Computed values

[r²SCAN+rVV10] zinc-blende ZnS(110) with one H2S per outermost Zn, two thirds intact and one third as SH + H, surface S atom (bonded to 2 H; accepting an H bond from S, donating an H bond to S; 2.2 Å above the adsorbate-free surface's top heavy atom) beside reacted HBr (split into Br (on Zn) and H (on S)), at a coverage of 0.82/nm² (remark: the surface is metastable, as it has a lower form; other products may be lower): length of the S–H bond = 1.35 angstrom, accepted H-bond length (H···acceptor, S donor) = 2.37 angstrom, donated H-bond length (H···S) = 2.58 angstrom
[r²SCAN+rVV10] Ge(100)-(2×1):H,SH with one of each on every dimer and all SH along the same edge of the row, surface S atom (bonded to H and Ge, and to Hf of the adsorbate; level with the adsorbate-free surface's top heavy atom) beside the adsorbed product of the step S-H* + HfCl4 → S-HfCl3* + HCl, at a coverage of 0.78/nm² (remark: the product may have lower forms): length of the S–H bond = 1.35 angstrom, length of the S–Ge bond = 2.33 angstrom, distance from surface S to the bonded Hf atom of the adsorbate = 2.69 angstrom